DFT results

r2SCAN on r2SCAN+rVV10 geometries run on surface-hydroxylated m-HfO₂(1̄11) (2.3 OH_t and 2.3 OH_br per nm²), O atom (bonded to C, and to Hf of the surface; O-C 1.28 Å, O-surface Hf 2.22 Å) of intact adsorbed W(CO)6, coverage 0.76 × 10¹⁴ cm⁻² (remark: a bond of the surface opens) finished: ground-state Bader charge of O = -1.24 e, Bader charge on O in the core-hole state, including the charge of the hole = -0.75 e, core-hole-induced increase in the adsorbate's Bader electron count (overestimates CT) = 0.26
r2SCAN+rVV10 run on Pca2_1 Hf₀.₅Zr₀.₅O₂ (011) slab in vacuum (8 cation layers), [001] polar axis, Hf and Zr on alternating atomic planes, H₂O adsorbed on both surfaces at 4 per 37 Å² each (remark: not checked against measurements) finished: effective coordination number (ECN) in cation layer 1, counting from the positively polarised face = 6.5, effective coordination number (ECN) in cation layer 2, counting from the positively polarised face = 6.8, effective coordination number (ECN) in cation layer 3, counting from the positively polarised face = 6.5, effective coordination number (ECN) in cation layer 4, counting from the positively polarised face = 6.5, effective coordination number (ECN) in cation layer 5, counting from the positively polarised face = 6.4, effective coordination number (ECN) in cation layer 6, counting from the positively polarised face = 6.6
PBEsol + Landauer transport run on fcc Rh(111) / ≈10 Å melt-quenched a-TiN / fcc Rh(111), lowest-energy structure out of 3 small models, stacking bottom to top, close-packed rows parallel, leads twin-related to each other (remark: the same calculation in r2SCAN missed its lab check on sharp joins of pure metals; a learned potential made the glass; the film is partly ordered) finished: areal resistance = 4.74 fΩ m², mean electron reflectance = 91.2 %, Landauer conductance per unit area = 0.1924 ×10¹⁵ S/m²
optB88-vdW//r2SCAN+rVV10 run on bare iridium(111), MoO2Cl2 adsorbed, 1.02 nm² supercell (remark: not checked against measurements; the adsorbed molecule has a nearly broken bond) finished: adsorption energy for molecular (undissociated) adsorption, negative if favorable = -1.77 eV
r2SCAN + Boltzmann transport with a constant mean free path run on LiIrIn₂ [Fm3̄m], r²SCAN geometry (remark: not checked against measurements) finished: orbital magnetoresistance with the field perpendicular to the current (three-axis average, field × mean free path = 100 T nm) = 0.37 %, orbital magnetoresistance with the field perpendicular to the current (three-axis average, field × mean free path = 1000 T nm) = 15 %, longitudinal orbital MR ratio [ρ(B) − ρ(0)]/ρ(0) at Bℓ = 100 T nm, three-axis mean = 0.32 %, longitudinal orbital MR ratio [ρ(B) − ρ(0)]/ρ(0) at Bℓ = 1000 T nm, three-axis mean = 11 %
LAK with a full core hole on r2SCAN geometries run on InGaZnO₄ in a low-density amorphous state at 4.75 g/cm³, O atom (of those within 4 Å) whose 1s level changes most at an O vacancy (charge 0) (remark: such values missed their lab check; a learned potential made the glass; some sites aren't minima in HSE06; some sites include a lasting rearrangement of the glass) finished: centre of gravity of the oxygen K-edge absorption spectrum over 528–548 eV, with 1 eV broadening and calibration to the measured peak of ZnO, averaged across 15 sites = 538.36 eV, min E_centroid across 15 sites for O K-edge XAS (528–548 eV, 1 eV broadening, calibrated on the measured ZnO peak) = 538.01 eV, center of gravity of the O K-edge absorption spectrum between 528 and 548 eV (broadened by 1 eV, calibrated against the measured peak of ZnO, highest of 15 sites) = 538.95 eV, site-to-site scatter of the normalized first moment of the O K-edge absorption spectrum (1σ, 15 sites) = 0.22 eV, O K-edge XANES centroid over 528–548 eV, mean of the 3 sites coordinated to 2 In and 1 Ga, with 1 eV broadening and energies calibrated to the measured ZnO peak = 538.39 eV, O K-edge XAS centroid (528–548 eV, 1 eV broadening, calibrated to the measured ZnO peak, averaged over the 4 O sites bonded to 1 In, 1 Ga and 1 Zn) = 538.42 eV
transition-state theory on optB88-vdW//r2SCAN+rVV10 (no better than guessing on published processes) run on bare Mo(110) as against amorphous SiO₂ with 4.1 × 10¹⁴ OH/cm², initial uptake of MoCl5 after the inhibitor (dimethylamino)trimethylsilane (100 Pa; a layer with a one-molecule gap in each cell wherever it stays), at 10 Pa precursor (remark: r2SCAN+rVV10 missed its lab check on sticking probabilities; first steps on ideal surfaces, not a film's selectivity; one patch of a glass that a learned potential made; the slab has a lower form; this approach missed its lab check on selectivity; uptake on Mo(110) may be too high) finished: log10(R_Mo(110)/R_SiO₂) for uptake at 250 °C = 5.6
LAK on r2SCAN geometries run on a-Ga-Zn-O (cation ratio Ga:Zn = 5:1), Ga atom (bonded to 5 O; 2.79 Å from the defect) at interstitial H (charge +1; as a hydroxyl; nearest metals Ga at 2.4 Å, Ga at 2.6 Å, Ga at 2.6 Å, Ga at 2.8 Å and Ga at 3.4 Å) (remark: such values missed their lab check; a learned potential made the glass; includes a lasting rearrangement of the glass) finished: ⁷¹Ga C_Q = 17.3 MHz
PBE0-D3(BJ)/SMD//B3LYP-D4 with no outer waters run on aqueous conversion of [TeF(OH)3(H2O)] (distorted square pyramidal, singlet) to [TeF(OH)3] (seesaw, singlet), H₂O(l) used to balance the equation (remark: not checked against measurements) finished: ΔG⦵ at 25 °C = -12.3 kJ/mol
r2SCAN-D4/SMD//B3LYP-D4 run on the aqueous oxidation of the Si-Si bond of Si(SiH3)2(OH)-SiH3 (a cluster model of silicon) by ClO⁻, 3 further explicit waters, etchant at 1 mol/L, multistep oxidation (remark: this method missed its lab check) finished: ΔG of the reactant complex vs. separated reactants (25 °C) = 11.8 kJ/mol, Gibbs free energy change at 25 °C from the separated reactants to transition state 1 (Si-O bond-forming step) = 35.6 kJ/mol, ΔG of the pre-cleavage intermediate measured from the separated reactants at 25 °C = 21.4 kJ/mol, Gibbs energy of the second transition state relative to the separated reactants (Si-O forms, Si-Si breaks and O-Cl breaks, 25 °C) = 14.8 kJ/mol, product-complex free energy at 25 °C, referenced to the free reactants = -467.7 kJ/mol
r2SCAN with semicore states run on a-In–Ga–Zn–O with cation ratio In:Ga:Zn = 3:1:2, O atom (bonded to 3 In and 1 Zn at 1.90 to 2.35 Å), sample 3, generated by quenching, no defect introduced (remark: such values missed their lab check; a learned potential made the glass) finished: ¹⁷O quadrupolar coupling constant C_Q = 1.87 MHz
PBE0-D3(BJ)//ωB97X-D3(BJ) run on gas-phase electron-impact dissociative ionization W(CO)₃(PH₃) + e⁻ → PH₃⁺ + W(CO)₃ + 2e⁻ (remark: not checked against measurements) finished: thermodynamic threshold (T = 0 K) = 11.36 eV
HSE06 on r2SCAN geometries run on a-In–Ga–Zn–O with cation ratio In:Ga:Zn = 1:3:2, Ga atom (bonded to 4 O; 2.64 Å from the defect) at an O vacancy holding two H (charge 0; as two H on metals; the missing O was bonded to 2 Ga and 1 Zn; nearest metals Ga at 1.7 Å, Zn at 2.0 Å, Ga at 2.0 Å, Ga at 3.1 Å and In at 3.4 Å) (remark: such values missed their lab check; a learned potential made the glass) finished: ⁷¹Ga C_Q = 26.0 MHz
r2SCAN+rVV10 run on bare ruthenium(0001), reaction MoO2Cl2 → MoO2Cl* + Cl* at a full inhibitor layer of acetic acid (bound by AcOH → C2H3O2* + ½ H2; 7.6 per nm²), 1.57 nm² supercell (remark: the inhibitors move aside, over an unknown barrier) finished: reacting Mo···Cl separation at the transition state = 2.60 Å, reacting Cl···Ru separation at the transition state = 2.86 Å
transition-state theory on ωB97M-V//r2SCAN+rVV10 run on amorphous Al2O3 with 7.2 OH per nm², reaction O-H* + MoO2Cl2 → O-MoO2Cl* + HCl at a full inhibitor layer of butyl(dimethylamino)dimethylsilane (bound by SiMe2(nBu)(NMe2) + H* → SiC6H15* + C2H7N; 2.7 per nm²), 1.11 nm² cell, gas at 10 Pa (remark: not checked against measurements; one patch of a glass that a learned potential made; the slab has a lower form; with estimated vibrations) finished: log10(r_net / s⁻¹) per site at 250 °C, competing reactions neglected = -11.5, log10(r_net / s⁻¹) per site at 400 °C, competing reactions neglected = -9.2, log10(r_net / s⁻¹) per site at 550 °C, competing reactions neglected = -7.7
r2SCAN molecular dynamics run on bare Pt(111) slab, one impact of a neutral 6.8 eV Xe atom, 45° off-normal incidence, aimed along a line 0.70 Å from one top-layer Pt atom and 1.57 Å from another, substrate temperature 0 K, depths relative to the highest substrate atom, negative above it (remark: one trajectory, not a mean) finished: slab kinetic energy at 129.4 fs = 0.87 eV, slab kinetic energy at 141.4 fs = 1.83 eV, slab kinetic energy at 201 fs = 1.41 eV, slab kinetic energy at 230.1 fs = 1.09 eV, slab kinetic energy at 259.1 fs = 1.08 eV, slab kinetic energy at 317.6 fs = 1.41 eV
r2SCAN+rVV10 run on GeS₂ (amorphous), reaction S-S + HF → S-F + H-S of one molecule with one S-S bond, at one 2.06 Å bond picked for a low transition state, with the attacked S bonded to 2 S, and the leaving S to 1 S and 1 Ge at an angle of 96° to the bond, at the transition state (remark: a learned potential made the glass; other bonds change too) finished: net Bader charge of the sulfur atom under attack = 0.29 e, partial charge (Bader) on the leaving S = -0.17 e, atoms-in-molecules (AIM) net charge of the molecule's fluorine = -0.68 e, AIM charge on the hydrogen atom being transferred = 0.05 e
r2SCAN+rVV10 run on a free-standing (101) film of 8 cation layers cut from polar orthorhombic (Pca21) ZrO2, polar axis c, with 2 H2O taken up on each face and 1 × (H⁺ taken off on the positive face and H⁺ added on the negative face) per 37 Å² cell (remark: not checked against measurements) finished: ⟨M–O⟩ bond length of 2-coordinated O at the positive polar (P⁺) termination = 1.99 Å, average Bader charge of 2-fold coordinated O on the positive polar surface = -1.26 e, ⟨M–O⟩ bond length of 3-coordinated O at the positive polar (P⁺) termination = 2.12 Å, average Bader charge of 3-fold coordinated O on the positive polar surface = -1.33 e, avg. OH–cation bond length (OH bound to 1 cation, positive polar face) = 1.98 Å, average Bader charge qB of OH attached to 1 cation on the positively polarised face = -0.67 e
rev-vdW-DF2 run on reaction step Ta(NH₃)Br₅(ad) → Ta(HBr)(NH₂)Br₄(ad) over ε-TaN(101̄1) with nitrogen termination (remark: this method puts whole depositions too far uphill) finished: ΔrE for separately adsorbed species = 0.84 eV
PBE0-D3(BJ)//ωB97X-D3(BJ) run on gaseous C4H2, name: butadiyne (remark: this method's mean absolute error is over its lab check's limit; the ion is at best metastable) finished: adiabatic electron affinity = -0.09 eV
LAK on r2SCAN geometries run on 4H-SiC (P63mc) with Te on 6.25% of the Si sites (3.0×10²¹ cm⁻³), periodic array of neutral dopants, site beside 4 C (quasi-cubic), at the undoped r2SCAN lattice, site symmetry m, no spin-orbit coupling (remark: not checked against measurements; its carriers are neither clearly free nor bound; the conduction band edge is ill-defined) finished: shift on doping of the fourth-lowest level into which the conduction band edge splits = 0.041 eV, spectral weight of the fourth-lowest level into which the conduction band edge splits = 19 %
harmonic transition-state theory on rev-vdW-DF2 run on SiHF₃* → SiHF₂* + F* on Rh(211) (remark: this method missed its lab check on barriers; it probably has a faster way to split; DFT didn't follow the whole path) finished: log10 of the forward rate constant in s⁻¹ at 200 °C = 5.3, log10 of the forward rate constant in s⁻¹ at 300 °C = 6.4, log10 of the forward rate constant in s⁻¹ at 400 °C = 7.2, 300 °C reverse rate constant per site at unit coverages, log10(k/s⁻¹) = 7.7, log10 of the fraction of gas-phase collisions with the surface that lead to reaction at 300 °C = -7.0
rev-vdW-DF2//r2SCAN+rVV10 run on amorphous SiO2 with 4.1 OH per nm², reaction O-H* + MoOCl4 → O-MoOCl3* + HCl at a full inhibitor layer of trimethoxy(propyl)silane (bound by Si(nPr)(OMe)3 + H* → SiC5H13O2* + CH4O; 2.8 per nm²), less one molecule per cell,, 1.45 nm² cell (remark: not checked against measurements; one patch of a glass that a learned potential made; the slab has a lower form) finished: ΔE‡ relative to the separated reactants = -0.06 eV, activation energy from the adsorbed state = 0.80 eV, ETS(inhibited) − ETS(uninhibited), each at its best site = 0.22 eV, energy of the adsorbed products relative to the separated reactants = -0.38 eV, energy of the separated products relative to the separated reactants = 0.27 eV
r2SCAN+rVV10 run on benzotriazole adsorbed on bare CoSi2(111), ending in a Si-Co-Si trilayer, 0.91 intact molecules per nm² finished: d_min(N_ads-Co_surf) = 1.87 Å, d_min(N_ads-Si_surf) = 1.86 Å, largest Δr(N–N) upon adsorption = 0.041 Å, largest change in C–N bond distance upon adsorption = 0.010 Å
LC-ωPBE-D3(BJ)/SMD//B3LYP-D4 with no outer waters run on aqueous conversion of [B(C3H3O4)(OH)2(H2O)] (tetrahedral, singlet, ligand bound by 1 carboxyl O, protonated at carboxyl O) to [B(C3H3O4)(OH)2] (trigonal planar, singlet, ligand bound by 1 carboxyl O, protonated at carboxyl O), balanced by liquid water; ligand, in any protonation state: malonate (remark: not checked against measurements) finished: ΔG⦵ at 25 °C = -13.1 kJ/mol
scalar-relativistic CCSD(T) run on Ti + Ru system (two neutral atoms in free space), lowest-energy spin-unrestricted solution found (remark: unlike r2SCAN's) finished: net unpaired electron count at an internuclear distance of 0.3 Å = 0.00, net unpaired electron count at an internuclear distance of 0.35 Å = 0.00, net unpaired electron count at an internuclear distance of 0.45 Å = 2, net unpaired electron count at an internuclear distance of 0.5 Å = 2
RPBE ΔSCF on r2SCAN+rVV10 geometries run on bare NiAl(110), surface Ni atom (bonded to 6 Al and 4 Ni, and to O of the adsorbate; 0.2 Å below the adsorbate-free surface's top heavy atom; one of 2 alike) beside reacted H2O2 (split into 2 × OH (on Al and Ni)), coverage 1.08 per nm² (remark: its lab check passed, but had no case like this; other products may be lower) finished: Ni 2p3/2 core-level binding energy (CLBE, Fermi-level reference, aligned to one measured peak) = 852.34 eV, Ni 2p3/2 relative binding energy (substrate line set to zero) = -0.53 eV
ωB97M-V//r2SCAN+rVV10 run on CaF₂(111) facet, reaction Ca* + 2 F* + HBr(g) → Ca vacancy + CaFBr(g) + HF(g) at a top Ca atom (originally bonded to 7 F), 1.52 nm² surface cell (remark: r2SCAN+rVV10 missed its lab check on which materials etch) finished: ΔE_overall per atom removed = 6.23 eV
RPBE ΔSCF on r2SCAN+rVV10 geometries run on gaseous 1,3-diisopropyltriazene (Htriaz), N atom (bonded to N and C), isolated gas-phase molecule finished: EB(N 1s) (E_vac = 0, calibrated to one experimental line) = 404.26 eV, N 1s binding energy shift relative to N bonded to 3 H in gas-phase NH₃ = -1.26 eV
r2SCAN+rVV10 run on surface-fluorinated wurtzite ZnO(101̄0), θ(F) = 11.9 nm⁻², ligand transfer F* + AlCl2(CH3) → Cl* + AlFCl(CH3), which hands Cl to a top Zn atom (originally bonded to 4 F and 1 O), 1.34 nm² surface cell (remark: the surface is metastable, as it has a lower form) finished: qTS(Zn) of the reacting atom (Bader) = 1.43 e, qTS(F) of the reacting atom (Bader) = -0.88 e, qTS(Al) of the reacting atom (Bader) = 2.46 e, qTS(Cl) of the reacting atom (Bader) = -0.68 e
r2SCAN+rVV10 run on hydrogenated amorphous silicon carbide (a-SiC:H, 42 at.% H, Si₄₀C₄₄H₆₀ cell), reaction Si-H + H2O → Si-OH + H2 of one molecule with one Si-H bond, for one representative 1.48 Å bond, attacked Si with Si–H 1.48 Å and Si–C 1.85, 1.87 and 1.89 Å, leaving H bonded to 1 Si (remark: the glass is a bond-switching model) finished: zero-point energy correction to the pre-reaction complex energy (relative to the free gas and the empty glass) = 0.07 eV, zero-point correction to ETS, with the free gas and the empty glass as reference = 0.00 eV, ZPE of products minus ZPE of reactants (free gas and empty glass as reactants, by-product removed to the gas phase) = -0.15 eV
DFT-LDA run on wurtzite ZnO with Mg on 66.7% of the cation sites, (0001) film at 0% biaxial strain, one quasi-random Mg32Zn16O48 cell, uniform polarization reversal through the layered hexagonal structure finished: half the switched polarization along c = 79.9 μC cm⁻²